DFT results

1. hydroxylated wurtzite ZnO(0001) (5.6 bridging OH/nm²), surface Zn atom (bonded to 3 O, and to N of the adsorbate; 1.2 Å below the adsorbate-free surface's top heavy atom; one of 2 alike) beside the adsorbed product of the step O-H* + Sn(tBu)(NMe2)3 → O-Sn(tBu)(NMe2)2* + HNMe2, coverage 0.92 per nm²: r2SCAN+rVV10 (remark: the slab has an unscreened polarization field; the product may have lower forms) shortest bond length Zn-O 1.97 Å, longest bond length Zn-O 1.99 Å, bond length Zn-N (to the adsorbate) 2.07 Å